{"formula": "HfSiO4", "sg": "I41/amd", "case": "Fe on Si's site", "xc": "HSE06", "minimum Fe–O interatomic distance in charge state +2 [Å]": 1.61, "distance of the Fe atom from the lattice site, charge +2 [Å]": 0.00, "minimum Fe–O interatomic distance in charge state +1 [Å]": 1.67, "distance of the Fe atom from the lattice site, charge +1 [Å]": 0.00, "minimum Fe–O interatomic distance in charge state 0 [Å]": 1.73, "distance of the Fe atom from the lattice site, charge 0 [Å]": 0.00}
{"formula": "yttrium aluminum garnet (Al5Y3O12)", "case": "Fe_Al, Wyckoff position 24d, coordinated by 4 O at an average distance of 1.77 Å", "xc": "DD-RSH-CAM", "minimum Fe–O interatomic distance in charge state +3 [Å]": 1.84, "distance of the Fe atom from the lattice site, charge +3 [Å]": 0.23, "minimum Fe–O interatomic distance in charge state +1 [Å]": 1.82, "distance of the Fe atom from the lattice site, charge +1 [Å]": 0.18, "minimum Fe–O interatomic distance in charge state 0 [Å]": 1.86, "distance of the Fe atom from the lattice site, charge 0 [Å]": 0.00}
{"formula": "ordered PbZr0.5Ti0.5O3", "sg": "R3m", "case": "Fe_Pb, 3a site, CN = 9 (O), d_avg = 2.77 Å", "xc": "DD-RSH-CAM", "minimum Fe–O interatomic distance in charge state +3 [Å]": 1.80, "distance of the Fe atom from the lattice site, charge +3 [Å]": 1.60, "minimum Fe–O interatomic distance in charge state +1 [Å]": 1.91, "distance of the Fe atom from the lattice site, charge +1 [Å]": 1.32, "minimum Fe–O interatomic distance in charge state 0 [Å]": 2.02, "distance of the Fe atom from the lattice site, charge 0 [Å]": 1.17}